Relaxed structures from a DFT study of Co on Mg's site in MgZnO2 (Pmc21)

They can include metastable forms and reference structures, such as a clean host or a free molecule. Learned potentials proposed many of the starting structures, and made any amorphous part.

A periodic cell (CoMg15O32Zn16, charge +1, atomic moments summing to 3.8 μB), relaxed in r2SCAN with forces of up to 0.16 eV/Å left:
64
Lattice="-6.5291 5.614 5.1527 -6.5291 5.614 -5.1527 -6.5291 -5.614 5.1527" pbc="T T T"
Mg -9.792 4.662 -2.57
Mg -6.526 4.666 -2.548
O -8.157 3.757 -1.992
O -4.896 3.756 -1.992
O -9.785 6.542 -1.986
Mg -9.762 0.933 -0.016
Mg -3.29 0.933 -0.016
Co -13.055 0.968 -0.001
Mg -6.526 0.965 0.005
Zn -11.433 3.76 -0.005
Zn -8.15 3.754 0.001
Zn -4.904 3.754 0.001
Mg -13.055 6.568 0.002
Mg -9.797 6.569 -0.004
Zn -11.4 9.352 -0.007
O -11.461 1.805 0.549
O -8.165 1.873 0.589
O -4.887 1.873 0.589
O -13.056 4.687 0.609
O -9.803 4.685 0.592
O -6.527 4.716 0.627
O -11.428 7.488 0.588
O -13.053 10.394 0.603
Mg -9.789 -0.953 2.583
Mg -6.526 -0.948 2.567
Zn -14.684 1.867 2.599
Zn -11.425 1.867 2.599
Zn -8.152 1.876 2.578
Zn -4.9 1.876 2.578
Mg -13.055 4.663 2.585
Mg -9.79 4.654 2.566
Mg -6.526 4.663 2.595
Zn -14.682 7.484 2.581
Zn -11.429 7.483 2.581
O -8.153 -1.864 3.171
O -4.899 -1.862 3.172
O -13.054 0.925 3.174
O -9.795 0.927 3.167
O -6.526 0.92 3.181
O -14.69 3.743 3.152
O -11.42 3.743 3.152
O -8.155 3.764 3.174
O -4.896 3.764 3.173
O -16.326 6.529 3.171
O -13.055 6.534 3.184
O -9.785 6.529 3.171
Zn -8.15 -1.853 5.146
Mg -13.055 0.96 5.143
Mg -9.784 0.956 5.149
Zn -14.684 3.747 5.148
Zn -11.427 3.747 5.148
Zn -8.18 3.74 5.146
O -8.12 -3.808 5.701
O -9.779 -0.929 5.744
O -14.686 1.858 5.742
O -11.424 1.858 5.742
O -8.152 1.876 5.741
O -13.055 4.698 5.747
O -16.322 4.691 5.761
O -9.789 4.691 5.761
Mg -9.791 -0.959 7.718
Zn -14.72 1.892 7.712
Zn -11.39 1.895 7.711
O -13.054 0.955 8.404

A periodic cell (CoMg15O32Zn16, charge +3), relaxed in r2SCAN with forces of up to 0.15 eV/Å left:
64
Lattice="-6.5291 5.614 5.1527 -6.5291 5.614 -5.1527 -6.5291 -5.614 5.1527" pbc="T T T"
Mg -9.797 4.671 -2.566
Mg -6.529 4.686 -2.537
O -8.152 3.772 -2.014
O -4.907 3.772 -2.014
O -9.781 6.556 -1.993
Mg -9.757 0.93 -0.02
Mg -3.303 0.93 -0.02
Mg -6.529 0.981 0.009
Zn -11.448 3.829 -0.02
Zn -8.149 3.757 -0.019
Zn -4.91 3.757 -0.019
Mg -9.803 6.572 -0.002
Zn -11.321 9.332 -0.035
O -11.607 1.774 0.527
O -13.06 10.539 0.505
O -8.185 1.89 0.59
O -4.874 1.89 0.59
O -13.058 4.703 0.616
O -9.812 4.675 0.581
O -6.529 4.721 0.626
O -11.432 7.512 0.592
Mg -9.791 -0.942 2.586
Mg -6.53 -0.934 2.552
Zn -8.152 1.874 2.573
Zn -4.907 1.874 2.573
Mg -6.53 4.605 2.576
Mg -13.058 4.681 2.599
Mg -9.796 4.659 2.557
Zn -14.674 7.492 2.588
Zn -11.444 7.492 2.588
Zn -14.686 1.874 2.665
Zn -11.431 1.875 2.665
O -14.693 3.742 3.144
O -11.424 3.742 3.144
O -8.149 -1.861 3.182
O -4.91 -1.862 3.182
O -13.058 0.937 3.178
O -9.807 0.942 3.161
O -6.529 0.929 3.179
O -8.164 3.769 3.177
O -4.895 3.769 3.177
O -16.331 6.533 3.177
O -13.058 6.547 3.189
O -9.786 6.534 3.177
Co -6.529 -4.64 5.127
Zn -8.14 -1.782 5.133
Mg -13.059 0.961 5.149
Zn -8.27 3.718 5.117
Zn -14.676 3.757 5.143
Zn -11.441 3.757 5.143
Mg -9.786 0.958 5.151
Mg -6.529 0.98 5.151
O -7.981 -3.842 5.68
O -9.776 -0.939 5.734
O -8.156 1.897 5.745
O -13.059 4.705 5.737
O -14.684 1.861 5.755
O -11.433 1.861 5.756
O -16.315 4.705 5.766
O -9.803 4.705 5.766
Mg -9.792 -0.955 7.71
Zn -14.797 1.938 7.69
Zn -11.321 1.937 7.69
O -13.058 0.944 8.542

A periodic cell (CoMg15O32Zn16, charge +3, atomic moments summing to 3.8 μB), relaxed in r2SCAN with forces of up to 0.13 eV/Å left:
64
Lattice="-6.5291 5.614 5.1527 -6.5291 5.614 -5.1527 -6.5291 -5.614 5.1527" pbc="T T T"
Mg -9.793 4.657 -2.566
Mg -6.526 4.665 -2.57
O -8.15 3.757 -2.001
O -4.903 3.757 -2.001
O -9.785 6.546 -1.991
Mg -9.782 0.941 -0.004
Mg -3.27 0.942 -0.005
Mg -6.526 0.975 0.015
Zn -11.444 3.783 -0.011
Zn -8.15 3.751 -0.013
Zn -4.903 3.751 -0.013
Mg -13.055 6.582 0.009
Mg -9.799 6.568 0
Zn -11.356 9.336 -0.024
O -13.055 10.431 0.527
O -11.549 1.806 0.556
O -8.179 1.881 0.594
O -4.873 1.881 0.594
O -13.056 4.694 0.619
O -9.806 4.672 0.587
O -6.527 4.71 0.611
O -11.426 7.496 0.599
Mg -9.788 -0.957 2.587
Mg -6.526 -0.954 2.563
Zn -14.681 1.866 2.632
Zn -11.428 1.866 2.632
Zn -8.15 1.875 2.574
Zn -4.901 1.875 2.574
Mg -6.526 4.635 2.576
Mg -13.055 4.665 2.6
Mg -9.792 4.654 2.567
Zn -14.679 7.484 2.59
Zn -11.431 7.484 2.589
O -8.149 -1.874 3.179
O -4.903 -1.874 3.179
O -13.054 0.918 3.167
O -9.794 0.931 3.161
O -6.525 0.924 3.179
O -14.691 3.734 3.153
O -11.419 3.735 3.153
O -8.155 3.76 3.171
O -4.897 3.76 3.171
O -16.327 6.53 3.18
O -13.055 6.54 3.191
O -9.783 6.531 3.18
Co -6.526 -4.67 5.131
Zn -8.139 -1.831 5.142
Mg -13.055 0.959 5.142
Zn -14.68 3.748 5.147
Zn -11.431 3.748 5.148
Zn -8.226 3.721 5.129
Mg -9.783 0.954 5.153
O -8.032 -3.807 5.709
O -9.776 -0.942 5.739
O -14.683 1.857 5.747
O -11.427 1.857 5.747
O -13.056 4.698 5.741
O -8.155 1.882 5.752
O -16.315 4.697 5.763
O -9.796 4.698 5.763
Mg -9.789 -0.96 7.719
Zn -14.748 1.903 7.699
Zn -11.362 1.903 7.7
O -13.055 0.944 8.457

A periodic cell (CoMg15O32Zn16, charge -1), relaxed in r2SCAN with forces of up to 0.18 eV/Å left:
64
Lattice="-6.5291 5.614 5.1527 -6.5291 5.614 -5.1527 -6.5291 -5.614 5.1527" pbc="T T T"
Mg -9.777 4.666 -2.548
Mg -6.476 4.654 -2.543
O -4.857 3.746 -1.952
O -8.128 3.773 -1.973
O -9.745 6.557 -1.983
Mg -3.197 0.923 -0.029
Mg -9.803 0.966 -0.004
Mg -6.496 0.965 -0.013
Zn -11.454 3.721 0.023
Zn -8.149 3.742 0.024
Zn -4.857 3.754 0.037
Mg -9.757 6.561 -0.006
Zn -11.294 9.338 -0.031
O -8.133 1.85 0.57
O -11.376 1.892 0.593
O -4.849 1.854 0.572
O -9.778 4.703 0.59
O -6.505 4.697 0.636
O -13.037 4.783 0.606
O -11.377 7.468 0.574
O -12.895 10.178 0.651
Zn -14.636 1.89 2.524
Zn -11.438 1.863 2.515
Mg -9.783 -0.933 2.581
Mg -6.508 -0.935 2.568
Zn -8.169 1.85 2.561
Zn -4.865 1.867 2.557
Mg -9.796 4.641 2.561
Mg -16.293 4.683 2.565
Mg -13.041 4.679 2.569
Mg -6.532 4.663 2.622
Zn -14.687 7.513 2.56
Zn -11.42 7.491 2.565
O -8.145 -1.83 3.141
O -8.166 3.72 3.12
O -4.863 3.759 3.139
O -4.891 -1.83 3.181
O -13.054 0.912 3.207
O -9.799 0.925 3.208
O -6.506 0.937 3.17
O -11.432 3.75 3.179
O -14.669 3.763 3.161
O -16.307 6.549 3.173
O -9.819 6.518 3.151
O -13.057 6.553 3.17
Co -6.925 -4.986 5.115
Zn -8.119 -1.771 5.124
Mg -6.519 1.031 5.142
Zn -8.142 3.884 5.12
Mg -13.046 0.954 5.176
Mg -9.794 1.022 5.176
Zn -14.648 3.736 5.156
Zn -11.431 3.73 5.165
O -8.174 -3.62 5.688
O -8.154 1.949 5.722
O -9.774 -0.857 5.757
O -14.672 1.863 5.768
O -11.445 1.862 5.817
O -16.252 4.708 5.763
O -13.044 4.716 5.753
O -9.844 4.687 5.799
Zn -14.71 1.877 7.774
Zn -11.461 1.879 7.841
O -13.103 0.921 8.405

A periodic cell (CoMg15O32Zn16, charge -1, atomic moments summing to 2.4 μB), relaxed in r2SCAN:
64
Lattice="-6.5291 5.614 5.1527 -6.5291 5.614 -5.1527 -6.5291 -5.614 5.1527" pbc="T T T"
Mg -9.79 4.662 -2.574
Mg -6.526 4.667 -2.568
O -8.157 3.755 -1.991
O -4.894 3.755 -1.992
O -9.789 6.532 -1.972
Mg -9.789 0.953 -0.004
Mg -6.526 0.96 -0.002
Mg -3.262 0.954 -0.005
Zn -11.428 3.755 -0.004
Zn -8.158 3.75 0.001
Zn -4.895 3.75 0.001
Mg -9.789 6.573 -0.002
Zn -11.412 9.359 -0.003
O -11.412 1.874 0.588
O -8.159 1.864 0.583
O -4.892 1.864 0.583
O -13.056 4.708 0.604
O -9.79 4.704 0.602
O -6.526 4.701 0.611
O -11.421 7.476 0.584
O -13.055 10.287 0.614
Mg -9.791 -0.952 2.579
Mg -6.526 -0.952 2.572
Zn -14.682 1.87 2.579
Zn -11.43 1.868 2.579
Zn -8.16 1.868 2.575
Zn -4.893 1.868 2.575
Mg -13.055 4.664 2.574
Mg -9.79 4.66 2.57
Mg -6.526 4.656 2.582
Zn -14.687 7.482 2.578
Zn -11.424 7.482 2.577
O -8.157 -1.857 3.159
O -4.894 -1.857 3.159
O -13.056 0.918 3.196
O -9.792 0.918 3.181
O -6.526 0.917 3.18
O -14.687 3.758 3.159
O -11.423 3.757 3.159
O -8.16 3.755 3.161
O -4.891 3.755 3.161
O -16.318 6.528 3.181
O -13.055 6.531 3.182
O -9.792 6.528 3.18
Zn -8.155 -1.858 5.148
Zn -8.17 3.746 5.15
Co -6.527 -4.681 5.151
Mg -13.055 0.959 5.165
Mg -9.791 0.96 5.151
Mg -6.526 0.962 5.15
Zn -14.687 3.752 5.151
Zn -11.424 3.751 5.151
O -8.169 -3.739 5.741
O -14.689 1.868 5.736
O -11.421 1.868 5.736
O -8.159 1.863 5.737
O -9.793 -0.909 5.754
O -16.319 4.703 5.762
O -13.055 4.706 5.756
O -9.791 4.704 5.762
Mg -9.79 -0.954 7.723
Zn -14.694 1.871 7.729
Zn -11.416 1.871 7.73
O -13.055 0.92 8.305

A periodic cell (CoMg15O32Zn16, atomic moments summing to 2.9 μB), relaxed in r2SCAN:
64
Lattice="-6.5291 5.614 5.1527 -6.5291 5.614 -5.1527 -6.5291 -5.614 5.1527" pbc="T T T"
Mg -9.791 4.662 -2.573
Mg -6.526 4.669 -2.578
O -8.156 3.756 -1.991
O -4.896 3.756 -1.992
O -9.79 6.535 -1.974
Mg -9.786 0.952 -0.004
Mg -6.525 0.958 0.001
Mg -3.265 0.952 -0.004
Zn -8.155 3.75 0
Zn -11.426 3.754 -0.002
Zn -4.899 3.75 0
Mg -9.79 6.574 -0.001
Zn -11.413 9.356 -0.002
O -11.41 1.873 0.592
O -8.158 1.866 0.586
O -4.892 1.866 0.586
O -13.056 4.702 0.602
O -9.79 4.7 0.598
O -6.527 4.699 0.614
O -11.423 7.476 0.589
O -13.054 10.291 0.601
Mg -9.79 -0.952 2.58
Mg -6.526 -0.953 2.573
Zn -14.685 1.872 2.584
Zn -11.428 1.871 2.582
Zn -8.161 1.869 2.575
Zn -4.893 1.869 2.575
Mg -13.055 4.664 2.575
Mg -9.791 4.659 2.569
Mg -6.526 4.653 2.589
Zn -14.686 7.483 2.58
Zn -11.424 7.483 2.58
O -8.157 -1.86 3.163
O -4.894 -1.86 3.163
O -13.056 0.922 3.188
O -9.792 0.921 3.179
O -6.526 0.921 3.177
O -14.687 3.757 3.163
O -11.423 3.756 3.162
O -8.162 3.752 3.164
O -4.889 3.752 3.164
O -16.32 6.531 3.178
O -13.055 6.534 3.182
O -9.79 6.531 3.178
Co -6.527 -4.657 5.141
Zn -8.158 -1.86 5.15
Mg -13.055 0.956 5.159
Mg -9.79 0.96 5.151
Mg -6.526 0.96 5.151
Zn -8.168 3.745 5.151
Zn -14.688 3.75 5.153
Zn -11.423 3.751 5.152
O -8.171 -3.741 5.746
O -14.688 1.866 5.738
O -11.422 1.867 5.736
O -8.158 1.864 5.742
O -9.793 -0.914 5.751
O -16.321 4.699 5.76
O -13.055 4.699 5.754
O -9.791 4.699 5.76
Mg -9.789 -0.955 7.722
Zn -14.694 1.873 7.728
Zn -11.414 1.874 7.725
O -13.053 0.924 8.297

A periodic cell (CoMg15O32Zn16, charge +2, atomic moments summing to 4.8 μB), relaxed in r2SCAN:
64
Lattice="-6.5291 5.614 5.1527 -6.5291 5.614 -5.1527 -6.5291 -5.614 5.1527" pbc="T T T"
Mg -9.795 4.66 -2.566
Mg -6.526 4.661 -2.553
O -8.154 3.757 -2.008
O -4.897 3.756 -2.007
O -9.785 6.541 -1.987
Mg -9.772 0.94 -0.004
Mg -3.28 0.94 -0.005
Mg -6.526 0.973 0.01
Zn -11.44 3.798 -0.011
Zn -8.151 3.751 -0.013
Zn -4.902 3.751 -0.012
Mg -13.055 6.575 0.003
Mg -9.796 6.563 -0.003
Zn -11.355 9.327 -0.023
O -13.056 10.434 0.542
O -11.54 1.806 0.553
O -8.176 1.877 0.59
O -4.875 1.877 0.59
O -13.054 4.693 0.621
O -9.805 4.677 0.59
O -6.526 4.714 0.612
O -11.426 7.489 0.594
Mg -9.786 -0.955 2.587
Mg -6.526 -0.943 2.562
Zn -14.688 1.868 2.645
Zn -11.423 1.867 2.645
Zn -8.15 1.872 2.575
Zn -4.904 1.871 2.576
Mg -6.526 4.624 2.566
Mg -13.054 4.669 2.598
Mg -9.79 4.657 2.564
Zn -14.681 7.479 2.588
Zn -11.429 7.479 2.587
O -8.146 -1.873 3.175
O -4.905 -1.873 3.176
O -13.056 0.918 3.161
O -9.796 0.927 3.166
O -6.527 0.921 3.183
O -14.692 3.742 3.153
O -11.417 3.741 3.153
O -8.154 3.765 3.175
O -4.897 3.764 3.175
O -16.338 6.531 3.185
O -13.055 6.539 3.189
O -9.772 6.531 3.184
Co -6.526 -4.667 5.136
Zn -8.139 -1.815 5.14
Mg -9.785 0.948 5.15
Mg -13.054 0.955 5.134
Zn -8.229 3.711 5.129
Zn -14.681 3.752 5.15
Zn -11.431 3.752 5.15
O -8.041 -3.808 5.706
O -9.775 -0.938 5.743
O -14.681 1.857 5.743
O -11.429 1.857 5.744
O -8.155 1.874 5.746
O -13.056 4.7 5.745
O -16.323 4.699 5.765
O -9.788 4.698 5.764
Mg -9.791 -0.957 7.717
Zn -14.746 1.906 7.693
Zn -11.364 1.906 7.694
O -13.056 0.932 8.458

A periodic cell (CoMg39O80Zn40, charge +1, atomic moments summing to 3.8 μB), relaxed in r2SCAN:
160
Lattice="13.0582 0 0 6.5291 5.614 -10.3053 6.5291 11.228 5.1527" pbc="T T T"
Mg 9.797 4.648 -7.72
Mg 16.319 4.647 -7.721
Mg 6.528 4.662 -7.692
Mg 13.058 4.652 -7.727
Zn 8.154 7.479 -7.684
Zn 11.428 7.488 -7.725
Zn 14.681 7.486 -7.722
Zn 17.95 7.479 -7.679
Mg 9.799 10.273 -7.719
Mg 13.057 10.274 -7.725
Mg 16.315 10.274 -7.718
Mg 19.586 10.275 -7.715
O 17.951 9.358 -7.151
O 21.22 9.356 -7.153
O 6.525 6.534 -7.116
O 9.784 6.53 -7.14
O 13.054 6.526 -7.127
O 16.324 6.527 -7.136
O 11.427 9.365 -7.137
O 14.687 9.364 -7.136
O 13.057 12.147 -7.117
O 16.314 12.146 -7.12
O 19.586 12.143 -7.124
O 22.858 12.145 -7.12
Zn 11.431 3.743 -5.157
Zn 14.686 3.743 -5.157
Mg 9.796 6.565 -5.154
Mg 13.056 6.567 -5.152
Mg 16.316 6.565 -5.151
Mg 19.588 12.184 -5.151
Zn 24.459 14.967 -5.154
Zn 4.892 3.737 -5.148
Zn 8.163 3.738 -5.149
Mg 6.527 6.566 -5.132
Zn 8.164 9.357 -5.146
Zn 11.425 9.356 -5.143
Zn 14.684 9.356 -5.143
Zn 17.945 9.358 -5.145
Mg 13.058 12.181 -5.146
Mg 16.318 12.187 -5.145
Mg 22.857 12.186 -5.146
Zn 14.712 14.967 -5.149
Zn 17.96 14.966 -5.143
Zn 21.212 14.965 -5.146
O 6.528 4.689 -4.555
O 9.798 4.69 -4.553
O 16.317 4.69 -4.551
O 8.163 7.471 -4.57
O 11.424 7.47 -4.566
O 14.688 7.47 -4.565
O 17.949 7.472 -4.57
O 19.585 10.305 -4.563
O 11.435 13.106 -4.557
O 14.682 13.106 -4.556
O 17.954 13.087 -4.562
O 21.222 13.087 -4.562
O 13.058 4.691 -4.546
O 9.792 10.312 -4.548
O 13.055 10.312 -4.543
O 16.318 10.313 -4.547
O 16.317 15.922 -4.539
O 19.587 15.924 -4.544
O 22.855 15.92 -4.539
O 13.051 16.004 -4.545
Zn 4.905 1.866 -2.573
Zn 8.161 1.866 -2.573
Zn 11.398 1.887 -2.59
Zn 14.722 1.89 -2.593
Mg 6.529 4.651 -2.578
Mg 9.791 4.659 -2.579
Mg 13.057 4.66 -2.578
Mg 16.325 4.659 -2.578
Zn 8.159 7.483 -2.576
Zn 11.421 7.481 -2.574
Zn 14.684 7.481 -2.573
Zn 17.948 7.483 -2.576
Mg 9.794 10.264 -2.572
Mg 13.058 10.264 -2.568
Mg 16.323 10.265 -2.571
Mg 19.588 10.262 -2.589
Zn 11.434 13.089 -2.561
Zn 14.693 13.089 -2.56
Zn 17.961 13.088 -2.574
Zn 21.227 13.087 -2.574
O 4.894 3.747 -1.987
O 8.165 3.747 -1.988
O 11.427 3.744 -1.973
O 14.688 3.746 -1.975
O 6.525 6.526 -1.981
O 9.789 6.524 -1.97
O 13.054 6.522 -1.967
O 16.319 6.524 -1.97
O 8.158 9.363 -1.984
O 11.425 9.36 -1.983
O 14.691 9.36 -1.984
O 17.959 9.364 -1.985
O 9.799 12.14 -1.971
O 13.062 12.139 -1.966
O 16.327 12.141 -1.971
O 19.592 12.134 -1.982
O 11.428 14.979 -1.992
O 14.687 14.98 -1.993
O 17.956 14.972 -1.987
O 21.218 14.972 -1.987
Mg 3.281 0.932 -0.007
Mg 9.779 0.93 -0.006
Mg 6.53 0.954 0.006
Co 13.061 0.965 0.017
Zn 4.905 3.744 0.001
Zn 8.159 3.744 0
Zn 11.431 3.76 0.004
Zn 14.69 3.767 0
Mg 6.53 6.57 -0.005
Mg 9.795 6.565 0.004
Mg 13.058 6.569 0.006
Mg 16.324 6.567 0.004
Zn 8.163 9.355 0.006
Zn 11.431 9.351 0.007
Zn 14.694 9.351 0.006
Zn 17.963 9.356 0.004
Mg 9.796 12.173 0
Mg 13.062 12.174 0.007
Mg 16.327 12.174 0.001
Mg 19.59 12.174 -0.02
O 1.581 1.812 0.558
O 11.478 1.804 0.569
O 4.887 1.858 0.588
O 8.173 1.858 0.589
O 3.258 4.679 0.608
O 6.531 4.695 0.605
O 9.805 4.677 0.609
O 13.059 4.679 0.613
O 8.162 7.471 0.594
O 11.426 7.467 0.597
O 14.692 7.466 0.596
O 17.957 7.473 0.594
O 9.795 10.304 0.607
O 13.062 10.303 0.613
O 16.328 10.305 0.606
O 19.591 10.32 0.627
O 11.426 13.083 0.591
O 14.697 13.084 0.591
O 17.969 13.08 0.597
O 21.213 13.08 0.595
Zn 4.9 7.484 2.581
Zn 8.155 7.484 2.582
Zn 11.422 7.483 2.586
Zn 14.692 7.482 2.586
Mg 6.531 10.273 2.59
Mg 9.795 10.265 2.573
Mg 13.059 10.267 2.585
Mg 16.322 10.264 2.571
O 8.154 9.377 3.182
O 11.422 9.367 3.173
O 14.695 9.366 3.172
O 17.963 9.377 3.178
O 9.784 12.141 3.182
O 13.06 12.143 3.186
O 16.335 12.14 3.184
O 19.592 12.172 3.267

A periodic cell (CoMg39O80Zn40, atomic moments summing to 2.9 μB), relaxed in r2SCAN with forces of up to 0.14 eV/Å left:
160
Lattice="13.0582 0 0 6.5291 5.614 -10.3053 6.5291 11.228 5.1527" pbc="T T T"
Mg 6.529 4.666 -7.725
Mg 9.793 4.657 -7.726
Mg 13.057 4.658 -7.728
Mg 16.322 4.657 -7.727
Zn 8.151 7.481 -7.72
Zn 11.42 7.484 -7.729
Zn 14.687 7.484 -7.729
Zn 17.957 7.481 -7.721
Mg 9.792 10.27 -7.726
Mg 13.057 10.27 -7.725
Mg 16.323 10.27 -7.725
Mg 19.586 10.272 -7.723
O 6.525 6.532 -7.112
O 9.789 6.531 -7.126
O 13.054 6.532 -7.129
O 16.32 6.531 -7.126
O 11.424 9.365 -7.137
O 14.69 9.365 -7.137
O 17.955 9.365 -7.136
O 21.217 9.365 -7.136
O 13.056 12.143 -7.123
O 16.321 12.143 -7.121
O 19.585 12.145 -7.122
O 22.849 12.143 -7.121
Zn 4.898 3.747 -5.152
Zn 8.16 3.747 -5.152
Zn 11.425 3.747 -5.153
Zn 14.691 3.748 -5.154
Mg 9.792 6.569 -5.151
Mg 13.056 6.568 -5.155
Mg 16.321 6.569 -5.152
Zn 24.474 14.973 -5.151
Mg 6.527 6.568 -5.141
Zn 8.157 9.358 -5.143
Zn 11.421 9.358 -5.144
Zn 14.686 9.358 -5.144
Zn 17.95 9.358 -5.143
Mg 13.058 12.183 -5.149
Mg 16.322 12.181 -5.147
Mg 19.587 12.182 -5.148
Mg 22.852 12.182 -5.147
Zn 14.693 14.972 -5.149
Zn 17.953 14.968 -5.147
Zn 21.212 14.968 -5.147
O 8.161 7.474 -4.563
O 11.425 7.473 -4.567
O 14.688 7.473 -4.567
O 17.952 7.474 -4.563
O 11.426 13.091 -4.56
O 14.69 13.09 -4.559
O 17.955 13.086 -4.558
O 21.219 13.087 -4.558
O 6.529 4.694 -4.544
O 9.793 4.696 -4.549
O 13.058 4.696 -4.55
O 16.323 4.696 -4.549
O 9.79 10.31 -4.545
O 13.055 10.311 -4.546
O 16.319 10.309 -4.545
O 19.583 10.309 -4.544
O 13.054 15.911 -4.546
O 16.322 15.922 -4.547
O 19.584 15.924 -4.548
O 22.846 15.922 -4.547
Zn 4.903 1.869 -2.571
Zn 8.165 1.869 -2.57
Zn 11.426 1.873 -2.568
Zn 14.698 1.872 -2.569
Mg 6.529 4.659 -2.572
Mg 9.791 4.662 -2.576
Mg 13.058 4.66 -2.578
Mg 16.325 4.662 -2.576
Zn 8.156 7.487 -2.574
Zn 11.421 7.486 -2.578
Zn 14.684 7.486 -2.577
Zn 17.949 7.488 -2.574
Mg 9.794 10.271 -2.572
Mg 13.058 10.271 -2.573
Mg 16.321 10.272 -2.571
Mg 19.587 10.272 -2.572
Zn 11.434 13.096 -2.567
Zn 14.695 13.096 -2.567
Zn 17.961 13.093 -2.565
Zn 21.225 13.093 -2.565
O 4.896 3.752 -1.987
O 8.162 3.752 -1.987
O 11.424 3.756 -1.988
O 14.692 3.755 -1.989
O 6.524 6.533 -1.973
O 9.789 6.533 -1.973
O 13.053 6.532 -1.974
O 16.317 6.533 -1.973
O 8.161 9.368 -1.983
O 11.426 9.366 -1.984
O 14.69 9.366 -1.984
O 17.955 9.368 -1.983
O 9.801 12.144 -1.968
O 13.063 12.143 -1.968
O 16.326 12.144 -1.968
O 19.592 12.143 -1.962
O 11.427 14.983 -1.989
O 14.689 14.983 -1.989
O 17.955 14.979 -1.989
O 21.219 14.98 -1.99
Mg 3.26 0.949 -0.001
Mg 9.799 0.949 0
Co 13.059 0.948 -0.003
Mg 6.53 0.956 0.003
Zn 4.9 3.747 0.002
Zn 8.169 3.747 0.002
Zn 11.438 3.748 -0.001
Zn 14.689 3.747 -0.002
Mg 6.53 6.567 0
Mg 9.794 6.569 0
Mg 13.059 6.573 -0.002
Mg 16.323 6.568 0
Zn 8.165 9.356 0.007
Zn 11.431 9.357 0.006
Zn 14.694 9.357 0.006
Zn 17.959 9.356 0.007
Mg 9.797 12.183 0.004
Mg 13.061 12.182 0.004
Mg 16.325 12.183 0.005
Mg 19.59 12.182 0.012
O 1.634 1.866 0.595
O 4.892 1.86 0.585
O 8.167 1.86 0.585
O 11.426 1.866 0.594
O 3.265 4.694 0.605
O 6.534 4.694 0.606
O 9.802 4.695 0.606
O 13.063 4.7 0.608
O 8.162 7.472 0.589
O 11.426 7.473 0.59
O 14.691 7.473 0.59
O 17.956 7.472 0.589
O 9.798 10.309 0.605
O 13.062 10.309 0.608
O 16.326 10.309 0.605
O 19.591 10.307 0.611
O 11.429 13.091 0.591
O 14.693 13.091 0.592
O 17.956 13.093 0.592
O 21.224 13.093 0.591
Zn 4.894 7.478 2.578
Zn 8.159 7.478 2.579
Zn 11.423 7.481 2.58
Zn 14.688 7.481 2.58
Mg 6.529 10.265 2.585
Mg 9.793 10.268 2.575
Mg 13.058 10.269 2.58
Mg 16.323 10.268 2.575
O 8.162 9.362 3.168
O 11.424 9.365 3.168
O 14.691 9.365 3.168
O 17.953 9.362 3.166
O 9.797 12.142 3.181
O 13.062 12.142 3.183
O 16.326 12.141 3.182
O 19.59 12.145 3.165
